Simulation summary

| compound | symmetry | system | functional | remark | hole mass (harmonic mean over directions) [m_e] |
|---|---|---|---|---|---|
| As1 Ge1 Se1 | Pnna | +2.25% biaxial strain in the (001) plane | r2SCAN+D3(BJ) | doubtful | 0.638 |